Simulation summary

According to PET-OMat-S (machine-learned potential), a neutral Al vacancy in TiVAl2 [I4/mmm] (36-atom cell, from the pure elements) has a formation energy of 2.59 eV.